{"compound": "Cs3TaO4", "space_group": "Pnma", "method": "r2SCAN meta-GGA", "hole self-trapping energy [eV]": 0.55, "depth of the self-trapped hole's level [eV]": 1.33}
{"compound": "CuKSe2", "space_group": "P4/mbm", "system": "(201) surface", "method": "r2SCAN meta-GGA", "ionization potential [eV]": 3.7}
{"compound": "As2K2MnO6", "space_group": "P21", "method": "r2SCAN+U", "magnetic moment [μB/atom]": 0.0}
{"compound": "N6Ti3Zr2", "space_group": "C2/m", "method": "r2SCAN meta-GGA", "formation energy [eV/atom]": -1.8}
{"compound": "orthorhombic barium indium oxide", "method": "r2SCAN+U", "density [g/cm³]": 6.33, "energy above competing phases [meV/atom]": 1}
{"compound": "F30O6Te7", "space_group": "P-1", "system": "(1-10) surface", "method": "r2SCAN+rVV10", "surface energy [J/m2]": 0.1}
{"compound": "SbAsTe3", "space_group": "P31c", "method": "r2SCAN+rVV10", "density [g/cm³]": 6.06, "energy above competing phases [meV/atom]": 31, "cohesive energy [eV/atom]": 2.71}
{"compound": "HfO4Pb2", "space_group": "P42/mbc", "method": "HSE06 hybrid DFT", "volume [Å³/atom]": 18}
{"compound": "C6In2Ta7", "space_group": "P-3m1", "method": "r2SCAN meta-GGA", "formation energy [eV/atom]": -0.6}
{"compound": "Be2MgTe4Zn", "space_group": "P2/m", "method": "HSE06 hybrid DFT", "complexity factor of the holes in HSE06": 0.9, "hole mass in HSE06, in the lightest direction [mₑ]": 0.46, "hole mass in HSE06, in the heaviest direction [mₑ]": 1.08, "least vertical distance from the holes' band to the next, near its edge, in HSE06 [eV]": 0.08, "assured complexity factor of the holes in HSE06": 0.9, "assured density-of-states mass of the holes in HSE06 [mₑ]": 0.58}
{"compound": "Ba3NiC6", "space_group": "P63/m", "system": "(0001) surface", "method": "r2SCAN meta-GGA", "adsorption energy of whole H2 in r2SCAN [eV]": -0.07}
{"compound": "skutterudite Ge3Rh2Se3", "method": "r2SCAN+rVV10", "volume [Å³/atom]": 20}
{"compound": "PbS8Sr7", "space_group": "Fm-3m", "method": "HSE06 hybrid DFT", "calculated band gap with spin-orbit coupling [eV]": 3.27}
{"compound": "Zn7AuTa16O48", "space_group": "C2/m", "system": "(100) surface", "method": "r2SCAN meta-GGA", "surface energy [J/m2]": 1.1}
{"compound": "Bi8Ni4Pb4Tl", "space_group": "P21", "system": "(010) surface, no spin", "method": "r2SCAN meta-GGA", "surface energy [J/m2]": 0.2}
{"compound": "carborundum", "space_group": "P63", "method": "a calculation of effective masses (r2SCAN on HSE06's structure, without spin-orbit coupling)", "holes' distance to the next band at their edge [eV]": 0.08}
{"compound": "Ge3Ir2Te3", "space_group": "R-3", "method": "r2SCAN meta-GGA", "density [g/cm³]": 8.96, "energy above competing phases [meV/atom]": -45, "cohesive energy [eV/atom]": 4.48}
{"compound": "Lu3O6Y", "space_group": "Ia-3", "system": "carriers: electrons", "method": "HSE06 hybrid DFT", "electron mass in HSE06, in the lightest direction [mₑ]": 0.46, "electron mass in HSE06, in the heaviest direction [mₑ]": 0.46, "assured density-of-states mass of the electrons in HSE06 [mₑ]": 0.45, "complexity factor of the electrons in HSE06": 1, "assured complexity factor of the electrons in HSE06": 1, "least vertical distance from the electrons' band to the next, near its edge, in HSE06 [eV]": 0.83}
{"compound": "Li3Y7Ge2S8", "space_group": "P-1", "system": "(121) surface", "method": "r2SCAN meta-GGA", "surface energy [J/m2]": 0.6}
{"compound": "CuPSe2", "space_group": "C2/c", "method": "r2SCAN+rVV10", "magnetic moment [μB/atom]": 0.0}
{"compound": "Ba6SnO2", "space_group": "C2/m", "system": "(111) surface", "method": "r2SCAN+rVV10", "work function [eV]": 2.4}
{"compound": "HfN8Ti7", "space_group": "Fm-3m", "system": "isolated Cu solute atom", "method": "r2SCAN meta-GGA", "heat of solution of Cu [eV]": 2.05, "heat of solution of Cu at saturation [eV]": 2.05, "change of volume by one atom of Cu [Å³]": -3.9, "excess of the heat at saturation over that from the element [eV]": 0.00}
{"compound": "MoTe5O18", "space_group": "Pc", "method": "r2SCAN+rVV10", "magnetic moment [μB/atom]": 0.0}
{"compound": "C3GaTi2V2", "space_group": "P63/mmc", "system": "neutral v_C center, C-rich", "method": "r2SCAN meta-GGA", "formation energy [eV]": 1.1}
{"compound": "Cu3Li4P4Ta", "space_group": "P-43m", "method": "HSE06 hybrid DFT", "calculated least direct gap [eV]": 2.34}
{"compound": "Cu3PSe2S2", "space_group": "C2", "method": "r2SCAN meta-GGA", "formation energy [eV/atom]": -0.3}
{"compound": "Ga4STe3", "space_group": "R3m", "system": "(01-15) surface", "method": "r2SCAN+rVV10", "surface energy [J/m2]": 0.5}
{"compound": "AlCNSi", "space_group": "P3m1", "method": "r2SCAN meta-GGA", "formation energy [eV/atom]": -0.9}
{"compound": "lithium strontium orthosilicate", "space_group": "Ama2", "system": "(011) surface", "method": "r2SCAN meta-GGA", "surface energy [J/m2]": 1.1}
{"compound": "Ag16Ge8Mg7PbSe32", "space_group": "P1", "system": "(10-1) surface", "method": "r2SCAN meta-GGA", "remark": "may be polar", "surface energy [J/m2]": 0.4}
{"compound": "AlF4H2NaYb", "space_group": "P321", "method": "r2SCAN meta-GGA", "magnetic moment [μB/atom]": 0.0}
{"compound": "CsHf9In2Bi3", "space_group": "P-3m1", "method": "r2SCAN+rVV10", "density [g/cm³]": 11.14, "energy above competing phases [meV/atom]": 5, "cohesive energy [eV/atom]": 5.19, "states at Fermi level [per eV per atom]": 0.65}